Simulation summary

| Formula | Symmetry | Case | Functional | Remark | Result |
|---|---|---|---|---|---|
| Ca4IrAl3Si2(001) surface | Amm2 | - | DFT-r2SCAN | - | surface energy per unit area 0.6 J/m2 |
| YAlS3 | Pnma | - | r2SCAN+rVV10 | - | calculated band-gap energy 2.7 eV |
| LaPd2Ga | Pnma | - | DFT-r2SCAN | - | crystallographic density D_x 8.81 g/cm3; signed distance to the hull of all other phases (positive above) -23 meV per atom; E_coh 4.64 eV/atom; N(E_F) 0.47 per eV per atom |
| Cs6Pb2O5 | C2/m | - | r2SCAN+rVV10 | - | crystallographic density D_x 5.72 g/cm3; signed distance to the hull of all other phases (positive above) 34 meV per atom; E_coh 3.30 eV/atom |
| CaSm4Pd2Sb | I4/mcm | H at an interstitial site | DFT-r2SCAN | 4f moments left out | binding energy of a single interstitial H atom 1.02 eV; lattice volume expansion due to a single hydrogen interstitial 3.2 Å3; M_tot(host cell + one H atom) − M_tot(host cell) 0.00 μB |
| SnSiS3 | C2/c | - | r2SCAN+rVV10 | - | atomic volume 23 Å^3/atom |
| SiC: 4H-SiC with 3 C, 1 P and 1 H added, and 1 Si removed, in charge state +1, structure 4901ad | - | - | DFT-r2SCAN | - | energy referenced to the starting point -0.22 eV |
| HoTcSi | Pnma | (101) surface | PET-MAD, on structures that it relaxed and DFT didn't | on (101), nearest to Tc | N2 dissociation barrier from the adsorbed state, with energies and relaxed structures from a machine-learned interatomic potential 1.00 eV; E_ads(dissociated N2, adjacent fragments, MLIP//MLIP) -1.31 eV |
| crystal of BAs grown under hydrogen at 10^0 bar, anion share 1 and a temperature of 900 °C, with beryllium doping of 10^18.75 per cm³ | - | - | Our DFT code (r2SCAN) | an upper limit | common logarithm of the compensating charge per cubic centimetre 12 |
| Pt4Si | I4/mcm | - | DFT-r2SCAN | - | crystallographic density D_x 17.61 g/cm3; E_coh 5.87 eV/atom; N(E_F) 0.493 per eV per atom |
| Ba2SbBr | R-3m | - | DFT-HSE06 | - | calculated E_g (direct) 1.57 eV |
| C-segregated Σ5(210) grain boundary in Mo (two solute atoms) | - | - | VASP (PBEsol) | - | grain boundary energy per unit area -2.17 J/m2; embrittling energy -0.462 eV per solute; grain boundary expansion 0.567 Å |